DFT results

## La2AuIn3 (space group Pmm2, no. 25)
r²SCAN results
total spin magnetic moment with spin-orbit coupling: 0.38 μB per formula unit